## MgAl2SnO6 (P-3m1)
MS2 results
mean electron effective mass: 0.42 electron masses

## Ir₃Se₄ (R3̄m)
rev-vdW-DF2 results
formation energy: -0.03 eV per atom

## B₅PAs₂Sb₂ (Imm2)
PBEsol results
volume: 14.8 Å³ per atom

## BeHgZn₂Se₄ (R3m), uniaxially strained by +3% along [0001]
r2SCAN results
mean electron effective mass: 0.10 electron masses

## C₁₄H₂₀CuF₁₂N₂O₂ (P2/c), under 1.5 GPa
rev-vdW-DF2+U results
net magnetic moment: 0.02 μB per atom

## ZnScAlSeTe₃ (P1)
PBEsol results
volume: 30.1 Å³ per atom

## UWN₄ (P4/mmm)
PBEsol results
remark: without LO-TO splitting
highest zone-center phonon frequency: 729 cm⁻¹

## titanium trisulfide (P2₁/m), sheared by +3% between the [010] and [001] axes
HSE06+D3 results
mean distance to the nearest neighbour: 2.225 Å
shortest distance from S to its first shell of neighbours: 2.013 Å
longest distance from S to its first shell of neighbours: 2.631 Å